At the r²SCAN+rVV10 level, initially bare Pt(111), after adsorbing 7.5 Cl per nm² (0.80 nm² cell) (remark: from a provisional projection; r2SCAN+rVV10's magnetism here may be an artefact) shows a mean Cl-Pt ICOHP (added Cl bonded to 2 Pt) of -2.09 eV and a mean Cl-Pt bond order ICOBI (added Cl bonded to 2 Pt) of 0.31.